Calculations on monoclinic Zn4CdSe2Te3 (0 1 0) (space group Cm) (slab thickness = 6.3 Å) with optB88-vdW yield an IP of 5.57 eV.
Calculations on cubic MgBaGe (space group P213) with r2SCAN+D3(BJ)-ATM (remark: doubtful) yield a conduction-band effective mass of 0.63 m₀.
Calculations on a neutral Sc vacancy (VSc) in orthorhombic Mo5Sc (space group Cmmm) (36-atom supercell) with r2SCAN+SOC yield a D(E) averaged from about 0.4 eV below to about 0.4 eV above EF of 0.726 states/eV per atom.
Calculations on Au substituting for Rh in Rh2Pd13 (space group P-1) (1 in 4) with DFT-PBEsol yield a lattice parameter a of 4.743 Å, a cell length b of 6.129 Å, a cell parameter along the c axis of 8.211 Å, an average bond length at the dopant site (12 nearest neighbors) of 2.756 Å and a per-atom volume change ΔV/V0 of 0.806 %.
Calculations on monoclinic Ga2SeSTe (space group Cc) with DFT-PBEsol yield a ΔEf of -0.52 eV per atom.
Calculations on monoclinic CdAg2SiS3Te (0 1 0) (space group Cm) (slab thickness = 15.7 Å) with hybrid DFT (HSE06) yield a calculated smallest valence-to-conduction band gap at the same k-point of 2.212 eV.
Calculations on monoclinic Sc4N2O3 (space group C2/m) with hybrid DFT (HSE06) yield a calculated band gap Eg of 3.22 eV.
Calculations on a neutral Al vacancy (VAl) (7-fold site) in orthorhombic Al3Fe2Ca (space group Cmcm) (24-atom supercell, referenced to the pure elements) with SOGGA (remark: doubtful: it includes the strain energy of another functional's geometry) yield an E_f of 2.93 eV.
With SG4, we obtain for Ga at the Zn position (GaZn) (next to 1 Se and 3 Te) in orthorhombic Zn3HgSeTe3 (space group Amm2) (substitution level 1/12) (remark: doubtful: it includes the strain energy of another functional's geometry) a substitutional energy of 0.76 eV.
Calculations on the (101) surface of La2NiAl4Ge2 (space group I4/mmm) (16.6 Å film) with DFT-PBEsol yield a γ_surf of 1.23 J/m^2.
Calculations on a neutral Au-on-In antisite in Au2InAl3 (space group P-4m2) (24-atom cell) with vdW-DF-cx yield a D(E) averaged from about 0.4 eV below to about 0.4 eV above EF of 0.314 states/eV per atom.
With DFT (r2SCAN), we obtain for monoclinic Sn2GeC (space group C2/m) a volumetric mass density of 6.095 g/cm³, a nearest-neighbor distance averaged over all atoms of 2.125 Å, a lattice parameter a of 13.14 Å, a cell length b of 3.902 Å, a cell parameter along the c axis of 6.914 Å and a conventional unit cell angle β of 98.25 degrees.